Calculated properties

wurtzite zinc oxide, Sn(Zn)–V(Zn) pair, in its lowest form at each charge; HSE06 (remark: not checked against measurements); transition level above valence band (+1/0) 0.52 eV
ZB gallium arsenide, N(As)–V(As) pair, net spin 0 μB at charge +1 and 1 μB at charge 0; HSE06 (remark: one charge is never the lowest (negative U)); transition level above valence band (+1/0) 0.81 eV; transition level below conduction band (+1/0) 0.54 eV
4H-silicon carbide, B(C)–H(i) pair, on the quasi-cubic site of C, net spin 1 μB at charge -1 and 0 μB at charge -2; HISS (remark: one charge is never the lowest (negative U); the pair isn't bound at some charges; this method missed its lab check); transition level above valence band (-1/-2) 2.56 eV; transition level below conduction band (-1/-2) 1.12 eV
1T-HfS2 (monolayer, free-standing), defect: Cr adatom; r²SCAN+rVV10 (remark: such values missed their lab check); transition level above valence band (0/-1) 1.71 eV; transition level below conduction band (0/-1) -0.08 eV; transition level relative to the vacuum level (0/-1) -5.00 eV
c-indium oxide, Mo(In)–V(In) pair, on the In site with 6 O neighbours at a mean 2.18 Å and the In site with 6 O neighbours at a mean 2.19 Å, net spin 1 μB at charge +1 and 0 μB at charge 0; HISS (remark: one charge is never the lowest (negative U); this method missed its lab check); transition level above valence band (+1/0) 1.57 eV; transition level below conduction band (+1/0) 1.98 eV
O interstitial in amorphous In-Ga-Zn-O (In:Ga:Zn = 2:3:1), at a site where it rests at charge 0 as a peroxide ion, with O bonded to Ga at 1.90 Å, In at 2.16 Å, and O bonded to Ga at 1.94 Å, Zn at 2.18 Å; HSE06 (remark: a learned potential made the glass; not checked against measurements, and a related check on crystals missed; one site in one model; includes a lasting rearrangement of the glass); transition level above valence band (0/-2) 1.22 eV
zinc blende cadmium sulfide, point defect Pd(i); DD-RSH-CAM (remark: a lower state may be missing; less sure for a partly filled d or f shell; this method missed its lab check); transition level above valence band (+1/0) 1.42 eV; transition level below conduction band (+1/0) 1.26 eV
tetragonal perovskite barium titanate, point defect Pt(Ti); HSE06 (remark: the perfect host is probably unstable at 0 K; spin-orbit coupling matters here, and is left out; less sure for a partly filled d or f shell; the host's gap is unsure); transition level above valence band (0/-2) 2.46 eV; transition level below conduction band (0/-2) 0.89 eV
quartz (silica) (P3221), Ga(Si)–H(i) pair, in its lowest form at each charge; r²SCAN (remark: the pair may not be bound; not checked against measurements); transition level above valence band (0/-2) 5.58 eV; pressure coefficient of the transition level's height above the valence band (0/-2) 30 meV/GPa; pressure coefficient of the transition level's depth below the conduction band (0/-2) 63 meV/GPa
wurtzite gallium nitride, point defect Nb(Ga), in its lowest form at each charge; DD-r²SCAN (remark: not checked against measurements); transition level above valence band (+1/0) 3.20 eV; pressure coefficient of the transition level's height above the valence band (+1/0) 6 meV/GPa; pressure coefficient of the transition level's depth below the conduction band (+1/0) 32 meV/GPa
cubic boron arsenide, point defect Sb(B), net spin 1 μB at charge +1 and 0 μB at charge 0; r²SCAN (remark: this method missed its lab check); transition level above valence band (+1/0) 1.03 eV; transition level below conduction band (+1/0) 0.34 eV
LiNbO3-type lithium tantalate, point defect Fe(Li); DD-RSH-CAM (remark: less sure for a partly filled d or f shell; a charge may not be stable; this method missed its lab check); transition level above valence band (0/-1) 6.19 eV; transition level below conduction band (0/-1) 0.36 eV
hexagonal La2O3 (P-3m1), Ge on La's site next to Ge on La's site, in its lowest form at each charge; DD-r²SCAN (remark: the pair may not be bound; not checked against measurements); transition level above valence band (+2/0) 3.41 eV; pressure coefficient of the transition level's height above the valence band (+2/0) -6 meV/GPa; pressure coefficient of the transition level's depth below the conduction band (+2/0) 9 meV/GPa
Hf atom dissolved interstitially in amorphous Si3N4, mean over cells' lowest sites; DD-PBE0 on r²SCAN geometries (remark: not checked against measurements; a learned potential made the glass; the guest binds to a flaw of the glass in some cells); transition level above valence band (+4/+2) 1.69 eV; transition level above valence band (+2/0) 2.08 eV
orthorhombic perovskite lead zirconate (Pbam), point defect Au(i); G₀W₀@r²SCAN + r²SCAN relaxation energies (remark: a lower state may be missing; spin-orbit coupling matters here, and is left out; less sure for a partly filled d or f shell; the carriers may be the host's own; the host's gap is unsure; not converged with the cell's size; not checked against measurements); transition level above valence band (+3/+1) 1.06 eV; transition level above valence band (+1/-1) 2.82 eV
β-Si3N4 (P63/m), Hf on Si's site next to a vacancy of N, on the N site with 3 Si neighbours at a mean 1.73 Å, net spin 0 μB at charge +3 and 1 μB at charge +2, in a metastable form at charge +2; HSE06 (remark: one charge is never the lowest (negative U)); transition level above valence band (+3/+2) 0.48 eV; transition level below conduction band (+3/+2) 5.29 eV
Zn4SeS3 (P-43m), point defect Pb(Zn), an ordered alloy; G₀W₀@r²SCAN + r²SCAN relaxation energies (remark: spin-orbit coupling matters here, and is left out; the host's gap may be too narrow; not converged with the cell's size; not checked against measurements); transition level above valence band (+2/+1) 0.69 eV; transition level above valence band (+1/0) 1.15 eV
orthorhombic tantalum(V) nitride, point defect Mn(Ta), on the 8f site with 6 N neighbours at a mean 2.09 Å; r²SCAN with HSE06 band edges (remark: a lower state may be missing; less sure for a partly filled d or f shell; this method missed its lab check); transition level above valence band (-1/-2) 1.78 eV; transition level below conduction band (-1/-2) 0.49 eV
IGZO (P2/m), Mg(Zn)–N(O) pair, with its cations ordered, on the O site with 2 Ga + 2 Zn neighbours at a mean 1.99 Å, net spin 2 μB at charge +3 and 1 μB at charge +2, in a metastable form at charge +3; HSE06 (remark: one charge is never the lowest (negative U); the pair isn't bound at some charges); transition level above valence band (+3/+2) 0.79 eV; transition level below conduction band (+3/+2) 2.23 eV
C (Fd-3m), Al on C's site next to interstitial C, in its lowest form at each charge; r²SCAN (remark: the spin is unsure); transition level above valence band (-1/-2) 3.48 eV; pressure coefficient of the transition level's height above the valence band (-1/-2) 0 meV/GPa; pressure coefficient of the transition level's depth below the conduction band (-1/-2) 5 meV/GPa
zinc blende ZnSe (F-43m), point defect Ba(Zn); DD-RSH-CAM (remark: a charge may not be stable); transition level above valence band (+2/+1) 0.46 eV; transition level below conduction band (+2/+1) 2.63 eV; transition level above valence band (+1/0) 0.51 eV; transition level below conduction band (+1/0) 2.57 eV
fluorite calcium fluoride, point defect Pb(Ca); DD-RSH-CAM (remark: spin-orbit coupling matters here, and is left out; the host's gap may be too wide); transition level above valence band (+2/0) 5.52 eV; transition level below conduction band (+2/0) 7.82 eV; transition level above valence band (0/-2) 11.20 eV; transition level below conduction band (0/-2) 2.15 eV; transition level above valence band (-2/-3) 11.44 eV; transition level below conduction band (-2/-3) 1.91 eV
sinoite (disilicon dinitride oxide), point defect Cu(Si), net spin 1 μB at charge -2 and 0 μB at charge -3; r²SCAN (remark: this method missed its lab check); transition level above valence band (-2/-3) 4.82 eV; transition level below conduction band (-2/-3) 0.81 eV
zinc telluride (F-43m), point defect Cr(i); r²SCAN+rVV10 with HSE06 band edges (remark: a lower state may be missing; the guest may have taken a host atom's site; spin-orbit coupling matters here, and is left out; less sure for a partly filled d or f shell); transition level above valence band (0/-1) 2.18 eV; transition level below conduction band (0/-1) 0.15 eV
rhombohedral yttrium oxyfluoride (R-3m), point defect Zr(Y); DD-RSH-CAM (remark: less sure for a partly filled d or f shell; an unsure finite-size correction; the carriers may be the host's own; a charge may not be stable; the host's gap may be too wide; this method missed its lab check); transition level above valence band (-3/-5) 8.09 eV; transition level below conduction band (-3/-5) 0.44 eV
w-aluminum nitride, Sc(Al)–V(Al) pair, net spin 2 μB at charge +1 and 3 μB at charge 0, in a metastable form at charge 0; HSE06 (remark: the spin is unsure; may be a broken-symmetry spin state; the pair isn't bound at some charges); transition level above valence band (+1/0) 0.95 eV; transition level below conduction band (+1/0) 4.65 eV
sapphire (alumina), Hf(Al)–H(i) pair, net spin 0 μB at charge +2 and 1 μB at charge +1, in a metastable form at charge +1; HSE06 (remark: one charge is never the lowest (negative U); the pair isn't bound at some charges); transition level above valence band (+2/+1) 6.66 eV; transition level below conduction band (+2/+1) 1.45 eV
MgZn3Se4 (P-43m), point defect Sn(Zn), an ordered alloy; HSE06 (remark: the host's gap may be too narrow); transition level above valence band (+2/+1) 1.28 eV; transition level below conduction band (+2/+1) 1.36 eV; transition level above valence band (+1/0) 1.59 eV; transition level below conduction band (+1/0) 1.05 eV
GaAl3P4 (P-43m), Sn on P's site, an ordered alloy; HSE06 (remark: not checked against measurements); transition level above valence band (+1/0) 0.51 eV; transition level below conduction band (+1/0) 1.80 eV; transition level above valence band (0/-1) 1.06 eV; transition level below conduction band (0/-1) 1.24 eV
iron interstitial in hydrogenated silicon nitride glass (SiN:H), 20 at.% hydrogen, mean over cells' lowest sites; PBEsol on r²SCAN geometries (remark: not checked against measurements; the glass is a bond-switching model; the guest binds to a flaw of the glass in some cells); transition level above valence band (+2/+1) 0.91 eV
monoclinic HfO2 (P21/c), N on O's site next to a vacancy of O, on the O site with 4 Hf neighbours at a mean 2.20 Å and the O site with 3 Hf neighbours at a mean 2.08 Å, net spin 1 μB at charge +2 and 0 μB at charge +1, in a metastable form at charge +2; r²SCAN (remark: one charge is never the lowest (negative U); this method missed its lab check); transition level above valence band (+2/+1) 0.17 eV; transition level below conduction band (+2/+1) 4.41 eV
InAl3As4 (P-43m), point defect Cu(In), an ordered alloy; DD-RSH-CAM (remark: may be too deep; less sure for a partly filled d or f shell; this method missed its lab check); transition level above valence band (0/-1) 0.25 eV; transition level below conduction band (0/-1) 2.00 eV; transition level above valence band (-1/-2) 1.47 eV; transition level below conduction band (-1/-2) 0.79 eV